First-principles data

## Ta2NbTiN4 (Pmm2)
PET-OMat-S (machine-learned potential) results
shear modulus (Hill average): 211.4 GPa
Young's modulus (Hill average): 516.8 GPa
Poisson's ratio (Hill average): 0.222
longitudinal speed of sound in a polycrystal: 7.397 km/s
transverse speed of sound in a polycrystal: 4.420 km/s
elastic Debye temperature: 660.5 K

## Cd2HgSeTe2 (Imm2)
DFT-LDA results
shear modulus (Hill average): 15.15 GPa
Young's modulus (Hill average): 41.27 GPa
Poisson's ratio (Hill average): 0.362
longitudinal speed of sound in a polycrystal: 3.214 km/s
transverse speed of sound in a polycrystal: 1.494 km/s
elastic Debye temperature: 159.5 K

## Zr6CSb (R-3)
MACE-MPA-0 (machine-learned potential) results
shear modulus (Hill average): 41.99 GPa
Young's modulus (Hill average): 111.4 GPa
elastic constant C11: 172.7 GPa
elastic constant C12: 78.65 GPa
elastic constant C13: 72.46 GPa
elastic constant C33: 172.3 GPa

## AuCuGa2Te3Se (Cm)
PET-MAD-S 1.6+D3(BJ) (machine-learned potential) results
shear modulus (Hill average): 20.80 GPa
Young's modulus (Hill average): 55.72 GPa
highest zone-centre vibration of the computed cell: 231.8 cm⁻¹
energy of mixing from AuCuGa2Te4 and AuCuGa2Se4 in the I-42m structure: 6.824 meV/atom
Poisson's ratio (Hill average): 0.340
longitudinal speed of sound in a polycrystal: 3.578 km/s

## InAlS2 (I4/mcm)
HSE results
shear modulus (Hill average): 26.53 GPa
Young's modulus (Hill average): 64.55 GPa
elastic constant C11: 67.96 GPa
elastic constant C12: 21.67 GPa
elastic constant C13: 10.54 GPa
elastic constant C33: 128.0 GPa

## CaMgYWO6 (Cm)
SevenNet-0 (machine-learned potential) results
shear modulus (Hill average): 52.03 GPa
Young's modulus (Hill average): 138.7 GPa
Poisson's ratio (Hill average): 0.332
longitudinal speed of sound in a polycrystal: 6.128 km/s
transverse speed of sound in a polycrystal: 3.070 km/s
elastic Debye temperature: 435.7 K

## ordered In0.2Ga0.8P (I-4)
PET-OMAD-S (machine-learned potential) results
shear modulus (Hill average): 39.91 GPa
Young's modulus (Hill average): 101.8 GPa
elastic constant C11: 120.4 GPa
elastic constant C12: 48.46 GPa
elastic constant C13: 57.83 GPa
elastic constant C33: 110.9 GPa

## PtNiCuAl3 (P4mm)
PET-OMat-S (machine-learned potential) results
shear modulus (Hill average): 41.82 GPa
Young's modulus (Hill average): 114.7 GPa
elastic constant C11: 160.1 GPa
elastic constant C12: 143.3 GPa
elastic constant C13: 135.5 GPa
elastic constant C33: 190.5 GPa

## Al4InNPAs3 (Cm)
GFN1-xTB (tight binding) results
shear modulus (Hill average): 27.62 GPa
Young's modulus (Hill average): 73.04 GPa
Poisson's ratio (Hill average): 0.322
Vickers hardness (empirical estimate): 4.171 GPa
longitudinal speed of sound in a polycrystal: 5.098 km/s
transverse speed of sound in a polycrystal: 2.612 km/s

## NaLi2YP2 (P-3m1)
PET-OMat-S+D3(BJ) (machine-learned potential) results
shear modulus (Hill average): 52.60 GPa
Young's modulus (Hill average): 120.5 GPa
elastic constant C11: 145.0 GPa
elastic constant C12: 23.49 GPa
elastic constant C13: 27.51 GPa
elastic constant C33: 79.41 GPa

## ordered Zn0.5Hg0.5PbO3 (R3)
MACE-MPA-0 (machine-learned potential) results
shear modulus (Hill average): 44.63 GPa
Young's modulus (Hill average): 119.1 GPa
highest zone-centre vibration of the computed cell: 568.9 cm⁻¹
energy of mixing from ZnPbO3 and HgPbO3 in the R3c structure: 8.075 meV/atom
Poisson's ratio (Hill average): 0.335
longitudinal speed of sound in a polycrystal: 4.388 km/s

## ordered Zn0.2Cd0.8Se (I-4)
PET-OMAD-S (machine-learned potential) results
shear modulus (Hill average): 17.36 GPa
Young's modulus (Hill average): 47.02 GPa
elastic constant C11: 72.17 GPa
elastic constant C12: 41.59 GPa
elastic constant C13: 46.89 GPa
elastic constant C33: 67.36 GPa

## Sr6SiO8 (Fm-3m)
rigid-ion Morse (force field) results
shear modulus (Hill average): 47.11 GPa
Young's modulus (Hill average): 118.0 GPa
elastic constant C11: 157.0 GPa
elastic constant C12: 40.68 GPa
elastic constant C44: 40.91 GPa
Poisson's ratio (Hill average): 0.253

## MgTiRhTl (F-43m)
r²SCAN results
shear modulus (Hill average): 20.58 GPa
Young's modulus (Hill average): 58.57 GPa
elastic constant C11: 133.2 GPa
elastic constant C12: 123.3 GPa
elastic constant C44: 47.50 GPa

## Pb2GaNbO6 (P4/mmm)
MACE-MPA-0 (machine-learned potential) results
shear modulus (Hill average): 73.51 GPa
Young's modulus (Hill average): 191.3 GPa
elastic constant C11: 280.0 GPa
elastic constant C12: 104.0 GPa
elastic constant C13: 110.6 GPa
elastic constant C33: 235.9 GPa

## Mo2WAl9 (Fmmm)
PET-OMAD-S (machine-learned potential) results
shear modulus (Hill average): 72.81 GPa
Young's modulus (Hill average): 184.5 GPa
Poisson's ratio (Hill average): 0.267
longitudinal speed of sound in a polycrystal: 6.307 km/s
transverse speed of sound in a polycrystal: 3.556 km/s
elastic Debye temperature: 479.0 K